Within DD-r2SCAN, C on Si's site next to interstitial F in 4H-SiC in P63mc (on the hexagonal site of Si, net spin 0 μB at charge +1 and 1 μB at charge 0) (remark: one charge is never the lowest (negative U); such values missed their lab check) is found to have an emission width at 0 K (electron capture at charge +1) of 0.51 eV and an emission width at 0 K (hole capture at charge 0) of 0.47 eV.

Within HISS, C on O's site in HfO2 in Pca21 (on the O site with 4 Hf neighbours at a mean 2.18 Å, net spin 0 μB at charge +6 and 1 μB at charge +5, in a metastable form at charge +5) (remark: it has rearranged away from the named sites; one charge is never the lowest (negative U); an unsure charge correction; a lower structure may be missing; such values missed their lab check) is found to have an emission width at 0 K (electron capture at charge +6) of 0.47 eV and an emission width at 0 K (hole capture at charge +5) of 0.56 eV.

A copper interstitial defect (Cu_i) in α-Al2O3 in R-3c, No. 167 (net magnetization 2 μB (q = +3), 1 μB (q = +2)) was studied in DFT (r2SCAN) (remark: such values missed their lab check), where its emission width at 0 K (electron capture at charge +3) equals 0.74 eV.

Within hybrid DFT (HSE06), mercury substituting for germanium (HgGe) in rutile GeO2 (net magnetization 0 μB (q = +2), 1 μB (q = +1)) (remark: such values missed their lab check) is found to have an emission width at 0 K (electron capture at charge +2) of 0.62 eV.

Within HISS, mercury substituting for tin (HgSn) in rutile SnO2 in P42/mnm, No. 136 (net magnetization 1 μB (q = +1), 2 μB (q = 0)) (remark: such values missed their lab check) is found to have an emission width at 0 K (electron capture at charge +1) of 0.62 eV.

F on O's site next to a vacancy of In in bixbyite In2O3 in Ia-3 (on the In site with 6 O neighbours at a mean 2.19 Å, net spin 1 μB at charge -1 and 0 μB at charge -2) was studied in DFT (r2SCAN) (remark: one charge is never the lowest (negative U); the host also self-traps holes; such values missed their lab check), where its emission width at 0 K (hole capture at charge -2) equals 0.32 eV.

Within DD-r2SCAN, the vacancy-cadmium pair (VGa–CdGa) in gallium nitride (GaN) (net magnetization 3 μB (q = -1), 2 μB (q = -2)) (remark: the spin is unsure; the pair isn't bound at some charges; such values missed their lab check) is found to have an emission width at 0 K (electron capture at charge -1) of 0.38 eV and an emission width at 0 K (hole capture at charge -2) of 0.35 eV.

Within DD-r2SCAN, nitrogen substituting for oxygen (NO) in ordered Hf0.5Zr0.5O2 in Pc, No. 7 (2Hf+2Zr-coordinated O site (mean 2.19 Å), net spin polarization 1 μB in the +4 charge state and 0 μB in the +3 charge state) (remark: it has rearranged away from the named sites; one charge is never the lowest (negative U); such values missed their lab check) is found to have an emission width at 0 K (electron capture at charge +4) of 0.59 eV.

Within DD-r2SCAN, the silicon-magnesium pair (SiN–MgSi) in β-Si3N4 (N site with 3 Si ligands, mean bond length 1.73 Å, net spin moment 1 μB when the charge is +2 and 0 μB when it is +1, metastable geometry at charge +2) (remark: such values missed their lab check) is found to have an emission width at 0 K (electron capture at charge +2) of 0.70 eV and an emission width at 0 K (hole capture at charge +1) of 0.61 eV.

A nitrogen interstitial defect (N_i) in monoclinic ZrO2 in P21/c, No. 14 (net magnetization 0 μB (q = +1), 1 μB (q = 0), metastable geometry for q = +1) was studied in DD-r2SCAN (remark: a lower electronic state was found; one charge is never the lowest (negative U); one vibration describes it poorly; the host also self-traps holes; such values missed their lab check), where its emission width at 0 K (hole capture at charge 0) equals 0.43 eV.

Within HISS, iron substituting for yttrium (FeY) in cubic Y2O3 (Y site with 6 O ligands, mean bond length 2.28 Å, net spin moment 4 μB when the charge is -1 and 3 μB when it is -2, metastable geometry at charge -1) (remark: the host also self-traps holes; such values missed their lab check) is found to have an emission width at 0 K (hole capture at charge -2) of 0.52 eV.

Within hybrid DFT (HSE06), Al on Si's site next to interstitial Cr in diamond cubic Si in Fd-3m (net spin 4 μB at charge +1 and 5 μB at charge 0) (remark: such values missed their lab check) is found to have an emission width at 0 K (electron capture at charge +1) of 0.10 eV.

F on O's site next to Sn on Si's site in α-quartz SiO2 in P3221 (net spin 0 μB at charge +1 and 1 μB at charge 0, in a metastable form at charge +1) was studied in DFT (r2SCAN) (remark: it has rearranged away from the named sites; such values missed their lab check), where its emission width at 0 K (electron capture at charge +1) equals 0.55 eV and its emission width at 0 K (hole capture at charge 0) equals 0.55 eV.

Within DD-r2SCAN, the carbon-carbon pair (CGe–CGe) in Ge (net magnetization 0 μB (q = -2), 1 μB (q = -3), metastable geometry for q = -2) (remark: a lower electronic state was found; the pair isn't bound at some charges; such values missed their lab check) is found to have an emission width at 0 K (hole capture at charge -3) of 0.09 eV.

Molybdenum substituting for zinc (MoZn) in zinc oxide (ZnO) (net magnetization 0 μB (q = +4), 1 μB (q = +3)) was studied in DFT (r2SCAN) (remark: an unsure charge correction; one charge would lose its carrier to a band; such values missed their lab check), where its emission width at 0 K (electron capture at charge +4) equals 0.39 eV.

The vacancy-hafnium pair (VGa–HfIn) in indium gallium zinc oxide (InGaZnO4) in P2/m, No. 10 (cation-ordered structure, In site coordinated by 6 O, average distance 2.19 Å, total magnetic moment 1 μB for q = +1 and 2 μB for q = 0, metastable configuration for q = +1) was studied in DD-r2SCAN (remark: may be a broken-symmetry spin state; one charge is never the lowest (negative U); such values missed their lab check), where its emission width at 0 K (electron capture at charge +1) equals 0.50 eV.

Within HISS, a niobium substitutional (NbC) in cubic diamond (C) (net magnetization 0 μB (q = +1), 1 μB (q = 0)) (remark: such values missed their lab check) is found to have an emission width at 0 K (electron capture at charge +1) of 0.20 eV.

Within DD-r2SCAN, gold substituting for titanium (AuTi) in rutile TiO2 in P42/mnm, No. 136 (net magnetization 0 μB (q = -1), 1 μB (q = -2)) (remark: depends on the cell's size; the host also self-traps holes; a lower state was found; such values missed their lab check) is found to have an emission width at 0 K (hole capture at charge -2) of 0.57 eV.

A hydrogen interstitial defect (H_i) in 2H-MoS2 (net magnetization 1 μB (q = 0), 0 μB (q = -1)) was studied in hybrid DFT (HSE06) (remark: such values missed their lab check), where its emission width at 0 K (hole capture at charge -1) equals 0.10 eV.

Within hybrid DFT (HSE06), lead substituting for magnesium (PbMg) in magnesium oxide (MgO) (net magnetization 1 μB (q = +1), 0 μB (q = 0)) (remark: such values missed their lab check) is found to have an emission width at 0 K (electron capture at charge +1) of 0.76 eV and an emission width at 0 K (hole capture at charge 0) of 0.70 eV.

Within DD-r2SCAN, tungsten substituting for aluminum (WAl) in aluminum nitride (AlN) (net magnetization 2 μB (q = +1), 3 μB (q = 0)) (remark: the spin is unsure; such values missed their lab check) is found to have an emission width at 0 K (hole capture at charge 0) of 0.50 eV.

Within HISS, a tantalum interstitial defect (Ta_i) in gallium arsenide (GaAs) (net magnetization 3 μB (q = +2), 2 μB (q = +1)) (remark: such values missed their lab check) is found to have an emission width at 0 K (electron capture at charge +2) of 0.12 eV and an emission width at 0 K (hole capture at charge +1) of 0.15 eV.

Within DFT (r2SCAN), titanium substituting for zinc (TiZn) in zinc selenide (ZnSe) (net magnetization 0 μB (q = +2), 1 μB (q = +1)) (remark: such values missed their lab check) is found to have an emission width at 0 K (electron capture at charge +2) of 0.21 eV.

Silicon substituting for lanthanum (SiLa) in hexagonal La2O3 in P-3m1, No. 164 (net magnetization 1 μB (q = 0), 0 μB (q = -1), metastable geometry for q = 0) was studied in hybrid DFT (HSE06) (remark: one charge is never the lowest (negative U); the host also self-traps holes; such values missed their lab check), where its emission width at 0 K (hole capture at charge -1) equals 0.54 eV.

The vacancy-phosphorus pair (VSi–PGe) in zinc-blende Si0.5Ge0.5 (atomically ordered alloy, net magnetization 2 μB/cell (q = -1), 1 μB/cell (q = -2)) was studied in DFT (r2SCAN) (remark: the spin is unsure; such values missed their lab check), where its emission width at 0 K (hole capture at charge -2) equals 0.10 eV.

Ruthenium substituting for titanium (RuTi) in tetragonal SrTiO3 (net magnetization 3 μB (q = +1), 2 μB (q = 0)) was studied in DFT (r2SCAN) (remark: depends on the cell's size; may include a distortion of the host itself; such values missed their lab check), where its emission width at 0 K (hole capture at charge 0) equals 0.49 eV.

Within DFT (r2SCAN), the vacancy-sulfur pair (VGa–SO) in monoclinic Ga2O3 (with the Ga site 4-coordinated by O (⟨d⟩ = 1.84 Å) and the O site 3-coordinated by Ga (⟨d⟩ = 1.87 Å), net spin moment 1 μ_B at q = 0, 0 μ_B at q = -1) (remark: the same atoms are lower as another defect; the host also self-traps holes; such values missed their lab check) is found to have an emission width at 0 K (hole capture at charge -1) of 0.46 eV.